1. Ca3CoC4 (C2/m): GGA-PBEsol volume 15 Å³ per atom